First-principles data

| crystal | space group | functional | remark | result |
|---|---|---|---|---|
| YRuAl | P-6m2, #187 | PET-OMAD-S (machine-learned potential) | - | elastic constant C44 45.61 GPa; Poisson's ratio (Hill average) 0.343; longitudinal speed of sound in a polycrystal 4.955 km/s; transverse speed of sound in a polycrystal 2.425 km/s; elastic Debye temperature 303.2 K |
| NaInS2 | P-3m1 | PET-OMat-S (machine-learned potential) | - | elastic constant C44 16.11 GPa; Poisson's ratio (Hill average) 0.270; longitudinal speed of sound in a polycrystal 4.452 km/s; transverse speed of sound in a polycrystal 2.501 km/s; elastic Debye temperature 296.7 K |
| Cu2ZnPbS4 | I-42m, #121 | PET-OMAD-S (machine-learned potential) | - | elastic constant C44 34.46 GPa; Poisson's ratio (Hill average) 0.343; longitudinal speed of sound in a polycrystal 4.329 km/s; transverse speed of sound in a polycrystal 2.118 km/s; elastic Debye temperature 260.4 K |
| In2PAs | I-42d, #122 | LDA | - | elastic constant C44 40.74 GPa; Poisson's ratio (Hill average) 0.296; Vickers hardness (empirical estimate) 4.613 GPa; longitudinal speed of sound in a polycrystal 4.451 km/s; transverse speed of sound in a polycrystal 2.398 km/s; elastic Debye temperature 268.3 K |
| In7P5Sb2 | R3m, #160 | PET-MAD-S 1.6 (machine-learned potential) | - | elastic constant C44 23.60 GPa; Poisson's ratio (Hill average) 0.301; Vickers hardness (empirical estimate) 3.934 GPa; longitudinal speed of sound in a polycrystal 4.252 km/s; transverse speed of sound in a polycrystal 2.267 km/s; elastic Debye temperature 247.9 K |
| Hg5ZnS2Te4 | P3m1, #156 | Stillinger-Weber (force field) | - | elastic constant C44 16.04 GPa; Poisson's ratio (Hill average) 0.349; longitudinal speed of sound in a polycrystal 3.073 km/s; transverse speed of sound in a polycrystal 1.480 km/s; elastic Debye temperature 160.1 K |
| Mg4Zn4S7Se | P3m1, #156 | PET-OMat-S (machine-learned potential) | - | elastic constant C44 18.36 GPa; Poisson's ratio (Hill average) 0.328; longitudinal speed of sound in a polycrystal 5.362 km/s; transverse speed of sound in a polycrystal 2.713 km/s; elastic Debye temperature 322.8 K |
| LaNb2Al4 | I4/mmm, #139 | MACE-MPA-0 (machine-learned potential) | - | elastic constant C44 51.61 GPa; Poisson's ratio (Hill average) 0.266; longitudinal speed of sound in a polycrystal 5.879 km/s; transverse speed of sound in a polycrystal 3.319 km/s; elastic Debye temperature 408.8 K |
| In2GaAl2As5 | R3m, #160 | PET-MAD-S 1.6 (machine-learned potential) | - | elastic constant C44 29.49 GPa; Poisson's ratio (Hill average) 0.274; Vickers hardness (empirical estimate) 4.938 GPa; longitudinal speed of sound in a polycrystal 4.665 km/s; transverse speed of sound in a polycrystal 2.604 km/s; elastic Debye temperature 294.9 K |
| chalcopyrite AgAlTe2 | - | PET-OMAD-S (machine-learned potential) | - | elastic constant C44 22.26 GPa; Poisson's ratio (Hill average) 0.346; longitudinal speed of sound in a polycrystal 3.583 km/s; transverse speed of sound in a polycrystal 1.740 km/s; elastic Debye temperature 187.3 K |
| Ga4B2As5Sb | P3m1, #156 | PBEsol | - | elastic constant C44 42.16 GPa; Poisson's ratio (Hill average) 0.238; Vickers hardness (empirical estimate) 7.720 GPa; longitudinal speed of sound in a polycrystal 5.222 km/s; transverse speed of sound in a polycrystal 3.063 km/s; elastic Debye temperature 371.0 K |
| Cd4HgZnTe6 | P3m1 | MACE-MPA-0 (machine-learned potential) | - | elastic constant C44 10.65 GPa; Poisson's ratio (Hill average) 0.338; longitudinal speed of sound in a polycrystal 2.998 km/s; transverse speed of sound in a polycrystal 1.485 km/s; elastic Debye temperature 150.8 K |
| VMnFeSn | F-43m, #216 | optPBE-vdW | - | elastic constant C44 91.43 GPa; Poisson's ratio (Hill average) 0.296; longitudinal speed of sound in a polycrystal 6.097 km/s; transverse speed of sound in a polycrystal 3.281 km/s; elastic Debye temperature 458.7 K |
| Ge2PtS2Te | P3m1, #156 | PET-OMAD-S (machine-learned potential) | - | elastic constant C44 30.18 GPa; Poisson's ratio (Hill average) 0.383; longitudinal speed of sound in a polycrystal 3.766 km/s; transverse speed of sound in a polycrystal 1.642 km/s; elastic Debye temperature 205.8 K |
| Ru2FePd5 | I4/mmm, #139 | r2SCAN | not the ground state; doubtful | elastic constant C44 108.4 GPa; Poisson's ratio (Hill average) 0.278; longitudinal speed of sound in a polycrystal 4.832 km/s; transverse speed of sound in a polycrystal 2.681 km/s; elastic Debye temperature 365.7 K |
| ZnSiO3 | R-3c | MACE-MPA-0 (machine-learned potential) | - | elastic constant C44 24.59 GPa; Poisson's ratio (Hill average) 0.345; longitudinal speed of sound in a polycrystal 6.089 km/s; transverse speed of sound in a polycrystal 2.959 km/s; elastic Debye temperature 442.1 K |
| Pb3CdTe4 | P4/mmm, #123 | PET-MAD-S 1.6 (machine-learned potential) | - | elastic constant C44 11.62 GPa; Poisson's ratio (Hill average) 0.277; longitudinal speed of sound in a polycrystal 2.961 km/s; transverse speed of sound in a polycrystal 1.644 km/s; elastic Debye temperature 169.2 K |
| LaY3Fe4C4 | I4mm, #107 | MACE-MPA-0 (machine-learned potential) | - | elastic constant C44 37.77 GPa; Poisson's ratio (Hill average) 0.274; longitudinal speed of sound in a polycrystal 4.947 km/s; transverse speed of sound in a polycrystal 2.759 km/s; elastic Debye temperature 373.0 K |
| RhNiSi4 | R-3m, #166 | PET-OMAD-S (machine-learned potential) | - | elastic constant C44 48.07 GPa; Poisson's ratio (Hill average) 0.372; longitudinal speed of sound in a polycrystal 6.329 km/s; transverse speed of sound in a polycrystal 2.854 km/s; elastic Debye temperature 397.7 K |
| Cr4In | I4/m, #87 | MACE-MPA-0 (machine-learned potential) | - | elastic constant C44 72.95 GPa; Poisson's ratio (Hill average) 0.270; longitudinal speed of sound in a polycrystal 5.382 km/s; transverse speed of sound in a polycrystal 3.020 km/s; elastic Debye temperature 418.6 K |
| Mo3W2Al | P4/mmm, #123 | PET-OMat-S (machine-learned potential) | - | elastic constant C44 83.67 GPa; Poisson's ratio (Hill average) 0.332; longitudinal speed of sound in a polycrystal 5.310 km/s; transverse speed of sound in a polycrystal 2.664 km/s; elastic Debye temperature 354.9 K |
| Ca2Ir3Si | R-3m, #166 | PET-MAD-S 1.6 (machine-learned potential) | - | elastic constant C44 57.98 GPa; Poisson's ratio (Hill average) 0.292; longitudinal speed of sound in a polycrystal 4.820 km/s; transverse speed of sound in a polycrystal 2.612 km/s; elastic Debye temperature 336.2 K |
| NaIn3Sb2Te2 | P-4m2, #115 | SevenNet-0 (machine-learned potential) | - | elastic constant C44 11.77 GPa; Poisson's ratio (Hill average) 0.330; longitudinal speed of sound in a polycrystal 2.943 km/s; transverse speed of sound in a polycrystal 1.481 km/s; elastic Debye temperature 146.6 K |
| RbHgGaF6 | P312 | SevenNet-0 (machine-learned potential) | - | elastic constant C44 9.42 GPa; Poisson's ratio (Hill average) 0.326; longitudinal speed of sound in a polycrystal 2.870 km/s; transverse speed of sound in a polycrystal 1.460 km/s; elastic Debye temperature 182.3 K |